silicon contacted by amorphous Ti0.50Si0.50 (wide sample 7) with B in place of Si at site 8 of plane 4 (4 neighboring Si atoms)
functional: HSE06 + SOC
E_seg relative to the bulk: -0.66 eV
Φ_Bn shift: 0.378 eV

Ga for Si in plane 2 (site 2, with 1 Ti and 4 Si as neighbours) at a contact of amorphous Ti0.50Si0.50 on Si, sample 7
functional: r²SCAN (VASP, relaxed)
E_seg relative to the bulk: -0.79 eV
Φ_Bn shift: 0.114 eV
added volume ΔV from the dopant: -1.24 Å^3

C for Ge in plane 3 (site 3, with 2 Ge and 2 Si as neighbours) at a contact of amorphous Ti0.62(Si,Ge)0.38 on Si0.5Ge0.5, sample 1
functional: HSE06 + SOC
E_seg relative to the bulk: -0.03 eV
Φ_Bn shift: -0.085 eV

P impurity occupying Si site 2 in the amorphous Ti0.50Si0.50 contact film on Si (sample 8, neighbouring atoms: 2 Ti and 4 Si)
functional: r²SCAN (our DFT code, on VASP's structure, force limit: 0.01)
E_seg relative to the bulk: -0.27 eV
Φ_Bn shift: -0.079 eV

Sb_Si at the a-Ti0.50Si0.50/Si contact (plane 5, site 4, 4 Si neighbours, sample 14)
functional: HSE06 + SOC
E_seg relative to the bulk: -0.49 eV
Φ_Bn shift: -0.790 eV

S_Si at the a-Ti0.50Si0.50/Si contact (plane 3, site 2, 4 Si neighbours, sample 21)
functional: r²SCAN (VASP, relaxed, k points: 4)
E_seg relative to the bulk: -1.47 eV
Φ_Bn shift: -0.559 eV
added volume ΔV from the dopant: 0.0951 Å^3

Ga-for-Ge substitution at plane 4, site 3 (1 Ge + 3 Si coordination) in a-Ti0.50(Si,Ge)0.50-on-Si0.5Ge0.5 contact sample 4
functional: HSE06 (VASP, unrelaxed, k points: 2)
E_seg relative to the bulk: -0.47 eV
Φ_Bn shift: 0.679 eV

P_Si at the a-Pt0.50Si0.50/Si contact (plane 4, site 1, 4 Si neighbours, sample 3)
functional: HSE06 + SOC
E_seg relative to the bulk: -0.89 eV
Φ_Bn shift: -1.024 eV

B substituting for Ge in the film of an amorphous Ti0.50(Si,Ge)0.50 contact on Si0.5Ge0.5 (site 1, 5 Ti and 1 Ge neighbors, sample 13)
functional: r²SCAN (VASP, relaxed)
E_seg relative to the bulk: -0.14 eV
Φ_Bn shift: 0.128 eV
added volume ΔV from the dopant: 0.877 Å^3

arsenic atom replacing silicon at film site 23, with 7 titanium and 2 silicon neighbours, in wide sample 7 of an amorphous Ti0.50Si0.50 contact to silicon
functional: r²SCAN (our DFT code, on VASP's structure)
E_seg relative to the bulk: -0.25 eV
Φ_Bn shift: 0.009 eV

As dopant occupying void site 1, surrounded by 1 Ti, 3 Ge and 4 Si atoms, in the film of amorphous-Ti0.50(Si,Ge)0.50-on-Si0.5Ge0.5 contact sample 14
functional: r²SCAN (our DFT code, on VASP's structure, force limit: 0.01)
E_seg relative to the bulk: 1.74 eV
Φ_Bn shift: 0.002 eV

P for Si in plane 5 (site 1, with 4 Si as neighbours) at a contact of amorphous Hf0.50Si0.50 on Si, sample 2
functional: r²SCAN (VASP, relaxed, k points: 4, spin orbit: False)
E_seg relative to the bulk: -0.3 eV
Φ_Bn shift: -0.558 eV
added volume ΔV from the dopant: 0.942 Å^3

Sb for Si in plane 2 (site 1, with 4 Si as neighbours) at a contact of amorphous Mo0.33Si0.67 on Si, sample 4
functional: r²SCAN (VASP, relaxed, force limit: 0.01, spin orbit: False)
E_seg relative to the bulk: -0.68 eV
Φ_Bn shift: -0.394 eV
added volume ΔV from the dopant: 8.46 Å^3

Sb for Ge in the film (site 1, with 1 Ti and 4 Ge as neighbours) at a contact of amorphous Ti0.33(Si,Ge)0.67 on Si0.5Ge0.5, sample 2
functional: r²SCAN (VASP, unrelaxed, cutoff ev: 450, datasets: semicore, spin orbit: False)
E_seg relative to the bulk: -1.19 eV
Φ_Bn shift: -0.209 eV

substitutional phosphorus impurity at the a-Ti0.33(Si,Ge)0.67-on-Si0.5Ge0.5 contact (sample 2, atomic plane 1, Si site 1, first shell of 2 Ge and 2 Si)
functional: r²SCAN (VASP, relaxed, k points: 4)
E_seg relative to the bulk: -0.93 eV
Φ_Bn shift: -0.233 eV
added volume ΔV from the dopant: -1.36 Å^3

In for Si in plane 1 (site 1, with 3 Ti, 2 Ge and 1 Si as neighbours) at a contact of amorphous Ti0.62(Si,Ge)0.38 on Si0.5Ge0.5, sample 3
functional: r²SCAN (VASP, unrelaxed, k points: 2)
E_seg relative to the bulk: -0.81 eV
Φ_Bn shift: 0.029 eV

P_Si at the a-Ni0.50Si0.50/Si contact (plane 2, site 2, 4 Si neighbours, sample 2)
functional: r²SCAN (VASP, relaxed)
E_seg relative to the bulk: -0.67 eV
Φ_Bn shift: -0.397 eV
added volume ΔV from the dopant: -1.38 Å^3